Computed values

* Na3PaNp2Te6 (#12): r2SCAN+rVV10 electron occupation of the 6d subshell per protactinium atom 2.4, electron occupation of the 5f subshell per protactinium atom 1.9, Pa 5f-band center vs. EF (occupied states) -0.87 eV, electron occupation of the 6d subshell per neptunium atom 2.0, electron occupation of the 5f subshell per neptunium atom 4.2, Np 5f-band center vs. EF (occupied states) -1.56 eV
* RbTl2UI6 (#146): r2SCAN+U effective mass of electrons in the (001) plane 4.8 m_0, c-axis electron effective mass 2.0 m_0
* La3Cu4Ge4 (#71): r2SCAN meta-GGA ε″ (interband, 0.5 eV) 43, ε″ (interband, 0.75 eV) 32, ε″ (interband, 1 eV) 24, ε″ (interband, 1.25 eV) 20, ε″ (interband, 1.5 eV) 17, ε″ (interband, 2 eV) 14
* Ca2Pt4Sn3Sb (#115): r2SCAN meta-GGA ε″ (interband, 3 eV) 6.1, ε″ (interband, 5 eV) 7.7
* Mn3VI8 (#166): r2SCAN+U+rVV10 electron occupation of the 3d subshell per manganese atom 5.2, occupied Mn 3d band center relative to the valence band maximum -4.18 eV, electron occupation of the 3d subshell per vanadium atom 3.7, occupied V 3d band center relative to the valence band maximum -0.82 eV, electron occupation of the 5p subshell per iodine atom 5.5, occupied I 5p band center relative to the valence band maximum -2.33 eV
* Ti2Ga5 (#127): r2SCAN meta-GGA volume dependence of the magnetic moment, ∂ln m/∂ln V 2.52, bulk modulus (K) 103 GPa
* Na2Bi2PaSe6 (#12): r2SCAN+rVV10 E_VBM − E_VBM(opposite spin) 1.38 eV, conduction band edge splitting ΔEc between spin channels 0.02 eV
* Sc3OsO (#63): r2SCAN meta-GGA average Bader volume of Sc 11.5 Å3, average Bader volume of Os 33.0 Å3, average Bader volume of O 12.8 Å3
* Ti2NbNi (#123): r2SCAN meta-GGA density of states at the Fermi energy 1.11 per eV per atom
* AgInSnSe3 (#63): r2SCAN+rVV10 energy above the convex hull 44 meV/atom, cohesive energy (E_coh) 3.35 eV per atom, theoretical density 6.47 g/cm3, formation energy per atom including spin-orbit coupling -0.443 eV per atom
* C7H5NO5 (P-1): r2SCAN+rVV10 minimum hydrogen–oxygen bond distance d_min 0.99 angstrom, minimum carbon–hydrogen bond distance d_min 1.08 angstrom, minimum oxygen–nitrogen bond distance d_min 1.23 angstrom, minimum carbon–oxygen bond distance d_min 1.24 angstrom, smallest carbon–carbon separation d_min 1.37 angstrom
* Y2Fe3Ru (P63/mmc): r2SCAN meta-GGA ε′(633 nm) -1.6, Im(ε) at 633 nm 21
* PdPtCuIn (#216): r2SCAN meta-GGA electron occupation of the 4d subshell per palladium atom 9.4, Pd 4d-band center vs. EF (occupied states) -3.11 eV, electron occupation of the 5d subshell per platinum atom 9.1, Pt 5d-band center vs. EF (occupied states) -3.34 eV, electron occupation of the 3d subshell per copper atom 9.8, Cu 3d-band center vs. EF (occupied states) -2.43 eV
* LaPdSb (P63mc): r2SCAN+rVV10 electric field gradient Vzz at La -0.33 ×10²¹ V/m², ηQ(La) 0.00, magnitude of CQ(La) 1.65 MHz, frequency of the uppermost La NQR line 0.353 MHz, electric field gradient Vzz at Pd 13.2 ×10²¹ V/m², ηQ(Pd) 0.00
* La2Au9Zn3 (#21): r2SCAN meta-GGA average Bader charge of La 1.71 e, average Bader charge of Au -0.56 e, average Bader charge of Zn 0.54 e
* MgZrAs2 (#166): r2SCAN meta-GGA ρλ along the worst axis 50.5 ×10⁻¹⁶ Ω m²